Simulation summary

MnFe6 (C2/m) (+3% uniaxial strain along [010]) was studied in HSE06 hybrid DFT (remark: not the ground state; doubtful: it relaxed to a cell whose proportions differ from the given one's by over 8%), where its total magnetic moment per atom equals 3.19 μB per atom.
Within r2SCAN+D3(BJ), ordered VWS3.5Te0.5 (P3m1) is found to have a total magnetic moment per atom of 0.16 μB per atom.
Ba3IrO6 (C2/m) was studied in r2SCAN meta-GGA, where its total magnetic moment per atom equals 0.30 μB per atom.
TlCrF6 (R-3) was studied in PBEsol+U, where its total magnetic moment per atom equals 0.38 μB per atom.
CrZr2NbN4 (I-4m2) (spins ferromagnetic) was studied in DFT (PBEsol), where its total magnetic moment per atom equals 0.35 μB per atom.
Within HSE12s, the manganese aluminum oxide Mn6Al2O (P-3m1) is found to have a total magnetic moment per atom of 2.71 μB per atom.
the titanium oxide Ti2O3 (Ia-3) was studied in DFT-LDA, where its total magnetic moment per atom equals 0.23 μB per atom.
Within DFT-LDA, the lithium iron oxide LiFeO2 (I41/amd) (↑↓↑↓ spin order) is found to have a total magnetic moment per atom of 0.00 μB per atom.
Within r2SCAN+rVV10, C4H12Br4FeAs (F-43m) (+4.5% shear, axes [001] and [110]) is found to have a total magnetic moment per atom of 0.23 μB per atom.
the scandium uranium copper silicide ScU3Cu8Si8 (I4mm) was studied in HSE12s, where its total magnetic moment per atom equals 0.31 μB per atom.
intermetallic Ti2CuAl3 (P63/mmc) (+1.2% shear, axes [11-20] and [0001]) was studied in DFT (PBEsol), where its total magnetic moment per atom equals 0.10 μB per atom.
Within SOGGA, intermetallic IrCo3Ni (Imm2) ((010) biaxial strain, ε∥ = +2%, ε⊥ = 0) is found to have a total magnetic moment per atom of 0.00 μB per atom.